{"formula": "Ti4IrRh", "sg": "P4/mmm", "case": "neutral Ti vacancy (next to 1 Ir, 4 Rh and 9 Ti), 24-atom cell", "xc": "vdW-DF-cx", "DOS within ~0.4 eV of EF [states/eV per atom]": 0.851}
{"formula": "Pd2Cu13", "sg": "P-1", "case": "neutral Cu vacancy (site 4 of 7), 30-atom cell", "xc": "hybrid DFT (HSE06)", "DOS within ~0.4 eV of EF [states/eV per atom]": 0.231}